First-principles data

Within r²SCAN, monoclinic In$_{2}$BNAs$_{2}$ in #8 is found to have a lowest optical phonon frequency at Γ (imaginary shown as negative) of 61.40 cm⁻¹.
orthorhombic TaCuAl in #74 was studied in EAM (force field) (remark: doubtful: it relaxed to a cell whose proportions differ from the given one's by over 8%; without LO-TO splitting), where its highest Γ-point phonon frequency equals 445 cm⁻¹.
Within GGA-PBEsol, tetragonal Sn$_{2}$SSe in #141 is found to have an atomic volume of 25.0 A^3/atom.
Within PET-OMAD-S (machine-learned potential), α-magnesium hydride in #136 is found to have a Hill shear modulus of 28.68 GPa, an E$_{Hill}$ of 72.99 GPa, a C11 of 68.14 GPa, a C12 of 47.52 GPa, a C13 of 33.28 GPa and a C33 of 124.4 GPa.
tetragonal YNi$_{2}$Cu$_{4}$ in #139 (constrained to the YNi$_{2}$Zn$_{4}$ lattice) was studied in HSE, where its theoretical energy band gap equals 0.00 eV.
Within r²SCAN, orthorhombic InGaPAs in #31 is found to have a Γ-point frequency of the computational cell's topmost phonon branch of 355.9 cm⁻¹.
La2ZnIn in Pmm2 was studied in GGA-PBEsol, where its ΔE$_{f}$ equals -0.38 eV atom⁻¹.
Within PET-OMat-S (machine-learned potential), VNbP2 in P-3m1 is found to have a Hill shear modulus of 103.0 GPa, an E$_{Hill}$ of 253.9 GPa, a C11 of 218.5 GPa, a C12 of 87.10 GPa, a C13 of 134.5 GPa and a C33 of 337.5 GPa.
Within r2SCAN+D3(BJ)-ATM, trigonal K$_{3}$InNb$_{2}$O$_{8}$ in #164 is found to have a m$_{h}$* (harmonic average over directions) of 2.455 mₑ.
Within r²SCAN, monoclinic Mg$_{2}$Cd$_{2}$Hg$_{2}$TeS$_{5}$ in #5 (-3% [010] uniaxial strain) is found to have an atomic volume of 26.0 A^3/atom.
Within DFT-LDA, tetragonal RbNaSe in #129 is found to have a m$_{h}$* (harmonic average over directions) of 1.017 mₑ.
rhombohedral BiTlF$_{6}$ in #148 ((10$\bar{1}$0)-plane biaxial strain: +2.4%) was studied in GGA-PBEsol, where its atomic volume equals 20.1 A^3/atom.
Within r²SCAN, CdZn2SSe2 in Cm (+3% uniaxial strain along [100], other dimensions held) is found to have a static dielectric constant ε$_{0}$ of 10.1.
tetragonal HfTiCu in #107 (+1.5% [100] uniaxial strain) was studied in r²SCAN, where its lowest optical phonon frequency at Γ (imaginary shown as negative) equals 137.7 cm⁻¹.
Within MACE-MPA-0 (machine-learned potential), monoclinic Zr$_{2}$CoNi in #11 ((001)-plane biaxial strain: +0.5%) is found to have an atomic volume of 16.7 A^3/atom.
Within HSE, KLuS2 in R-3m is found to have a ΔE$_{f}$ of -2.03 eV atom⁻¹.